Q: What does DD-r2SCAN give for sulfur incorporated on the silicon sublattice in zinc-blende SiGe in F-43m, #216 (alloy with ordered site occupancy, spin-only moment 1 μ_B at charge state +1, 0 μ_B at charge state 0) (remark: such values missed their lab check)?
A: The relaxation energy (charge +1, from the geometry of charge 0) is 0.03 eV, the Huang Rhys factor (charge +1, from the geometry of charge 0) is 0.97, the effective phonon energy (charge +1, along the +1/0 configuration coordinate) is 28 meV, the relaxation energy (charge 0, from the geometry of charge +1) is 0.03 eV, the Huang Rhys factor (charge 0, from the geometry of charge +1) is 0.95 and the effective phonon energy (charge 0, along the +1/0 configuration coordinate) is 28 meV.

Q: What does DFT-PBEsol give for a kink in a step parallel to the [010] direction on the (100) facet of cubic TiN in Fm-3m, #225 (unreconstructed, from the vicinal (21 -1 5) surface with kinks 10.5 Å apart and terraces 8.8 Å wide, the sort of kink that has 0.5 more N atoms than the crystal and its terraces would have) (remark: not checked against measurements)?
A: The kink formation energy (chemical potentials midway between the pure elements' limits) is 375 meV.